HSE06 hybrid DFT predicts that Ga1 Se1 Si1 (space group R-3m) has a theoretical band gap of 1.56 eV.

r2SCAN meta-GGA predicts that Li7AlNb2O10 (space group P-1) has a shear modulus of 68 GPa and a Young's modulus of 168 GPa.